Simulation summary

[r2SCAN meta-GGA] O vacancy close to the GaN(0001)/HfO₂ interface, 0.8 Å into the amorphous HfO2 from interface 1, the Ga face, (0001), of GaN against HfO2, at a site bonded to 1 Ga + 2 Hf, Fermi level at the VBM of GaN, against O2 molecules (remark: one site in one model; not checked against measurements): E^f (q = -1) = 8.78 eV
[rev-vdW-DF2] adsorbed CH₂CH₂I on Ir(111) with preadsorbed F at 11.6 atoms/nm², 1.03 nm² cell (remark: this method missed its lab check on clean surfaces): ΔE_form with CH₄, HI and H₂ gases as the energy reference = -0.70 eV, change in adsorption energy relative to the clean surface (positive = weaker binding) = -1.12 eV
[optB88-vdW//rev-vdW-DF2] CCHCHC adsorbed on Rh(211) precovered with 5.6 O per nm², 1.07 nm² cell (remark: the same calculation in rev-vdW-DF2 missed its lab check on clean surfaces; the layer rearranges into a higher form than its reference, and a lower one may exist; the search may have missed a lower arrangement of the layer): E_f (vs. CH₄(g), H₂(g)) = 4.65 eV, change in adsorption energy relative to the clean surface (positive = weaker binding) = 0.75 eV
[optB88-vdW//rev-vdW-DF2] COOH adsorbed on Mo(110) precovered with 1.7 C6H6 per nm², 1.75 nm² cell (remark: the same calculation in rev-vdW-DF2 missed its lab check on clean surfaces): ΔE_form with H₂O, CH₄ and H₂ gases as the energy reference = 0.43 eV
[HSE06 hybrid DFT] O₂ interstitial in amorphous In-Zn oxide with a cation ratio of In:Zn = 1:5, at a site beside a void where it rests at charge 0 as a triplet O2 molecule, with O bonded to Zn at 2.26 Å, and O bonded to Zn at 2.24 Å, Fermi level at the conduction band minimum, against O2 gas (remark: a learned potential made the glass; not checked against measurements, and a related check on crystals missed; without dispersion; one site in one model): defect formation energy E^f[X^q] for q = -1 = 0.36 eV, defect formation energy E^f[X^q] for q = -2 = 0.11 eV
[r2SCAN meta-GGA] interstitial H near the interface of pseudomorphic Ge on Si(001), 4.1 Å into the Si from interface 1, bonded to 2 Si at charge +1, bonded to 1 Si at charge -1, Fermi level at the VBM of Ge, against H2 molecules (remark: one site in one model; its depth differs with its charge; not checked against measurements): E^f (q = +1) = 1.95 eV
[HISS] N_O defect in melt-quenched amorphous InGaZnO₄ (quench rate: 270 K/ps), at an O site originally bonded to Ga at 1.87 Å, Ga at 1.92 Å, In at 2.18 Å, Zn at 2.22 Å, Fermi level at the conduction band minimum, against ½N2 and ½O2 (remark: a learned potential made the glass; not checked against measurements, and a related check on crystals missed; a single hole may be bound too weakly; one site in one model; may include the glass's own relaxation; includes a lasting rearrangement of the glass): defect formation energy E^f[X^q] for q = 0 = 4.41 eV
[rev-vdW-DF2] NH₂ adsorbed on Ru(0001) with a precoverage of 2.9 CH₂CHCH₂ nm⁻², 1.02 nm² cell (remark: this method missed its lab check on clean surfaces): E_f (vs. NH₃(g), H₂(g)) = -0.61 eV, change in adsorption energy relative to the clean surface (positive = weaker binding) = 0.14 eV
[RPBE//rev-vdW-DF2] CH₂ adsorbed on Al/Cu-terminated η2-CuAl(001) (axes b < c < a) (remark: the same calculation in rev-vdW-DF2 missed its lab check): E_f (vs. CH₄(g), H₂(g)) = 1.00 eV
[rev-vdW-DF2] AlH(CH₃) on Al/Rh-terminated RhAl(110) with 3.0 preadsorbed PF₃ per nm², 1.01 nm² cell (remark: this method missed its lab check on clean surfaces; a bond is so stretched that an adsorbate may be little more than its pieces): ΔE_f vs. Al(s) and CH₄(g) = -1.30 eV, change in adsorption energy relative to the clean surface (positive = weaker binding) = 0.06 eV
[optB88-vdW//rev-vdW-DF2] Si adatom on Pt(111) (remark: the same calculation in rev-vdW-DF2 missed its lab check): E_f (vs. SiH₄(g), H₂(g)) = -1.75 eV
[HSE06 hybrid DFT] an O vacancy in amorphous SnO2, mean over sites, Fermi level at the conduction band minimum, against ½O2 (remark: a learned potential made the glass; not checked against measurements; some of its traps are shallow in r2SCAN, and may ionise in a larger cell; at some sites another trap is over 1 eV lower): defect formation energy E^f[X^q] for q = 0 = 3.08 eV
[HSE06+D3(BJ)] H at an interstitial site near the interface between the WS₂ monolayer and its amorphous HfO₂ overlayer, 0.4 Å into the monolayer WS2 from interface 2, bonded to 1 O at charge +1, bonded to 1 Hf at charge -1, Fermi level at the VBM of monolayer WS2, against H2 molecules (remark: one site in one model; not checked against measurements): E^f (q = +1) = -2.39 eV, E^f (q = 0) = 1.82 eV, E^f (q = -1) = 3.19 eV
[rev-vdW-DF2] adsorbed CH₂N on Al/Ru-terminated RuAl(110) (remark: this method missed its lab check): ΔE_form with CH₄, NH₃ and H₂ gases as the energy reference = 0.55 eV
[HSE06 hybrid DFT] N_O point defect close to the interface of amorphous HfO₂ on amorphous In₃GaZn₂O₈, 0.5 Å into the amorphous HfO2 from interface 1, at a site bonded to 2 Hf + 1 In + 1 Zn, Fermi level at the VBM of amorphous In3GaZn2O8, against N2 molecules and O2 molecules (remark: one site in one model; not converged with the cell's size; not checked against measurements): E^f (q = +2) = 2.08 eV
[HISS] an O vacancy near the interface of Al2O3 on In-terminated InAs(001), 1.1 Å into the amorphous Al2O3 from interface 2, the lower cation-terminated (001) face of InAs against Al2O3, at a site bonded to 2 Al + 1 In, Fermi level at the VBM of InAs, against O2 molecules (remark: one site in one model; not checked against measurements): E^f (q = 0) = 4.98 eV
[r²SCAN+rVV10//rev-vdW-DF2] Ta(CH₂) adsorbed on the N-terminated (101̄1) surface of ε-TaN (remark: the same calculation in rev-vdW-DF2 missed its lab check): reaction energy of formation from solid tantalum, gaseous CH₄ and gaseous H₂ = 1.32 eV
[r2SCAN meta-GGA] near-interface Al_Si in SiO₂/4H-SiC (polar faces), 0.6 Å into the 4H-SiC from interface 1, the Si face, (0001), of 4H-SiC against SiO2, at a site bonded to 3 C + 1 O, Fermi level at the VBM of 4H-SiC, against fcc Al and Si (remark: one site in one model; not checked against measurements): E^f (q = 0) = 1.41 eV, E^f (q = -1) = 1.52 eV
[rev-vdW-DF2] atomic H adsorbed on Si-terminated PtSi(011) (axes b < a < c) precovered with 5.1 CH₃ per nm², 1.58 nm² cell (remark: this method missed its lab check on clean surfaces): formation energy with H₂(g) as the reference state = 0.04 eV, change in adsorption energy relative to the clean surface (positive = weaker binding) = 0.69 eV
[RPBE//rev-vdW-DF2] NiCl(ads) on (Al,Ni)-terminated NiAl(110) (Ni precoverage = 22.4 atoms/nm²), 0.94 nm² cell (remark: the same calculation in rev-vdW-DF2 missed its lab check on clean surfaces; the surface itself rearranges; the layer rearranges into a higher form than its reference, and a lower one may exist; an adsorbed state may be short-lived): reaction energy of formation from solid nickel, gaseous HCl and gaseous H₂ = -1.66 eV, change in adsorption energy relative to the clean surface (positive = weaker binding) = -1.45 eV
[HSE06 hybrid DFT] O₂ interstitial in amorphous Ga-Zn oxide with a cation ratio of Ga:Zn = 5:1, at a site beside a void where it rests at charge 0 as a triplet O2 molecule, with O bonded to no metal, and O bonded to no metal, Fermi level at the conduction band minimum, against O2 gas (remark: a learned potential made the glass; not checked against measurements, and a related check on crystals missed; without dispersion; one site in one model): defect formation energy E^f[X^q] for q = 0 = 1.09 eV, defect formation energy E^f[X^q] for q = -1 = 0.19 eV, defect formation energy E^f[X^q] for q = -2 = -0.70 eV
[HISS] interstitial H near the interface of SiO2 on relaxed Si0.25Ge0.75(001), 1.2 Å into the amorphous SiO2 from interface 2, bonded to 1 Ge at charge +1, bonded to 1 Si at charge -1, Fermi level at the VBM of Si0.25Ge0.75, against H2 molecules (remark: one site in one model; its rebonding leaves an atom further out short of a bond; not checked against measurements): E^f (q = 0) = 1.32 eV
[HISS] oxygen interstitial near the heterointerface of an amorphous Al₂O₃ film on amorphous InGaZnO₄, 3.0 Å into the amorphous InGaZnO4 from interface 2, bonded to 1 In + 1 O + 1 Zn at charge 0, bonded to 1 Al + 2 In + 1 Zn at charge -2, Fermi level at the VBM of amorphous InGaZnO4, against O2 molecules (remark: one site in one model; not converged with the cell's size; its depth differs with its charge; not checked against measurements): E^f (q = -1) = 3.43 eV
[HSE06 hybrid DFT] interstitial O near the interface of amorphous ZrO2 on amorphous SiO2, 0.8 Å into the amorphous ZrO2 from interface 1, bonded to 2 O at charge +2, bonded to 3 Zr at charge -2, Fermi level at the VBM of amorphous ZrO2, against O2 molecules (remark: one site in one model; not converged with the cell's size; its depth differs with its charge; not checked against measurements): E^f (q = +2) = -1.62 eV, E^f (q = -1) = 3.29 eV
[r2SCAN meta-GGA] interstitial O near the interface of SiO₂ on Si₀.₅Ge₀.₅(001) strained to Si, 0.8 Å into the Si0.5Ge0.5 from interface 2, bonded to 2 Si at charge 0, bonded to 2 Si at charge -2, Fermi level at the VBM of Si0.5Ge0.5, against O2 molecules (remark: one site in one model; the defect moves or rebonds away from this site; not converged with the cell's size; not checked against measurements): E^f (q = 0) = -4.28 eV
[HISS] hydrogen interstitial (H_i) in amorphous In-La oxide with In:La = 5:1, mean over sites, Fermi level at the conduction band minimum, against ½H2 (remark: a learned potential made the glass; not checked against measurements; some of its traps are shallow in r2SCAN, and may ionise in a larger cell): defect formation energy E^f[X^q] for q = -1 = 0.25 eV
[RPBE//rev-vdW-DF2] adsorbed HfH(NH₂) on Hf/N-terminated HfN(100) (remark: the same calculation in rev-vdW-DF2 missed its lab check): ΔE_f vs. Hf(s) and NH₃(g) = -0.52 eV
[HSE06+D3(BJ)] S_O substitutional defect near the interface of amorphous Al₂O₃ on 1L MoS₂, 6.6 Å into the amorphous Al2O3 from interface 1, at a site bonded to 3 Al, Fermi level at the VBM of monolayer MoS2, against orthorhombic S8 and O2 molecules (remark: one site in one model; not checked against measurements): E^f (q = +1) = 3.89 eV, E^f (q = 0) = 3.82 eV
[HISS] vacant Al site near the interface of SiO₂ on both polar faces of Al₀.₂₅Ga₀.₇₅N, 0.6 Å into the Al0.25Ga0.75N from interface 1, the metal face, (0001), of Al0.25Ga0.75N against SiO2, at a site bonded to 3 N + 1 O, Fermi level at the VBM of Al0.25Ga0.75N, against fcc Al (remark: one site in one model; includes a wider rearrangement of the stack; a hybrid's energy for a metal is a doubtful reference; not checked against measurements): E^f (q = +2) = 3.71 eV, E^f (q = +1) = 5.84 eV
[HISS] N vacancy near the interface of SiO2 on Si3N4 (model 2), 1.2 Å into the amorphous Si3N4 from interface 2, at a site bonded to 3 Si, Fermi level at the VBM of amorphous Si3N4, against N2 molecules (remark: one site in one model; not checked against measurements): E^f (q = 0) = 5.09 eV, E^f (q = -1) = 6.98 eV
[rev-vdW-DF2] CHNH/Ni₂Al₃(101̄1) (Al-terminated) (remark: this method missed its lab check): ΔE_form with CH₄, NH₃ and H₂ gases as the energy reference = 0.12 eV
[HISS] an Al vacancy near the interface of Al2O3 on Al0.25Ga0.75N(0001), 0.8 Å into the Al0.25Ga0.75N from interface 1, the Ga face, (0001), of Al0.25Ga0.75N against Al2O3, at a site bonded to 3 N + 1 O, Fermi level at the VBM of Al0.25Ga0.75N, against fcc Al (remark: one site in one model; includes a wider rearrangement of the stack; not converged with the cell's size; a hybrid's energy for a metal is a doubtful reference; not checked against measurements): E^f (q = +2) = 4.83 eV, E^f (q = +1) = 6.87 eV